DFT results

When MnCo4Ga3 in #166 is calculated with WC, the mean density of states in a window of roughly ±0.4 eV centred on EF is 0.622 states/eV per atom and the max. atomic spin moment ms is 2.815 μB. When substitutional gallium on the boron site (site 4 of 4) in W3CrB4 in #1 (1 in 16) is calculated with OFR2, the mean density of states in a window of roughly ±0.4 eV centred on EF is 0.423 states/eV per atom. We ran r²SCAN on ReMo2WB8 in #6 and found that its mean density of states in a window of roughly ±0.4 eV centred on EF is 0.242 states/eV per atom and its formation energy referenced to the R3m phases of MoWB4 and ReMoB4 is -6.767 meV per atom. We ran GGA-PBEsol on Rh2CuSi in P4/mmm and found that its mean density of states in a window of roughly ±0.4 eV centred on EF is 0.487 states/eV per atom. We ran WC on a neutral O vacancy in Ba2Fe2OS2F2 in I4/mmm (36-atom cell) and found that its mean density of states in a window of roughly ±0.4 eV centred on EF is 0.319 states/eV per atom, its spin polarization around the Fermi energy is -78.81 %, its net μ_spin per cell is 30 μB and its max. atomic spin moment ms is 3.481 μB. When a neutral barium vacancy defect in Ba2Ag3InAl4 in #115 (30-atom cell) is calculated with HSE, the mean density of states in a window of roughly ±0.4 eV centred on EF is 0.469 states/eV per atom. We ran r2SCAN+SOC on Pd3AuTe8 in #12 and found that its mean density of states in a window of roughly ±0.4 eV centred on EF is 0.484 states/eV per atom. We ran MVS on Ti2V2GaS8 in Imm2 and found that its mean density of states in a window of roughly ±0.4 eV centred on EF is 0.348 states/eV per atom, its spin polarization around the Fermi energy is 33.70 % and its max. atomic spin moment ms is 1.594 μB. When a neutral Sn-on-In antisite in Rh6In3B2Sn2 in P-62m (26-atom cell) is calculated with HISS, the mean density of states in a window of roughly ±0.4 eV centred on EF is 0.239 states/eV per atom. We ran r²SCAN on TaW2MoP4 in P-6m2 and found that its mean density of states in a window of roughly ±0.4 eV centred on EF is 0.385 states/eV per atom. We ran DFT-LDA on Al3InGa2Te6 in #8 and found that its mean density of states in a window of roughly ±0.4 eV centred on EF is 0.358 states/eV per atom and its formation energy referenced to the C2/m phases of In2GaTe3 and Al2GaTe3 is 1.674 meV per atom. When a neutral nickel-on-platinum antisite defect (site 2 of 2) in MnFePt2Ni12 in #123 (32-atom cell) is calculated with SOGGA11, the mean density of states in a window of roughly ±0.4 eV centred on EF is 1.449 states/eV per atom, the net μ_spin per cell is 27.03 μB and the max. atomic spin moment ms is 3.115 μB. We ran HSE on TiNiCu4Al2 in #47 and found that its mean density of states in a window of roughly ±0.4 eV centred on EF is 0.398 states/eV per atom. When a neutral ruthenium vacancy defect (site 1 of 4) in TaNbRu4Rh2 in #25 (32-atom cell) is calculated with GGA-PBEsol, the mean density of states in a window of roughly ±0.4 eV centred on EF is 0.966 states/eV per atom. When substitutional cadmium on the silver site (site 3 of 4) in Ag4Zn8Ga in #25 (25% Cd) is calculated with r²SCAN, the mean density of states in a window of roughly ±0.4 eV centred on EF is 0.256 states/eV per atom. We ran HSE on a neutral carbon vacancy defect in SnGe14C in #156 (64-atom cell) and found that its mean density of states in a window of roughly ±0.4 eV centred on EF is 0.095 states/eV per atom.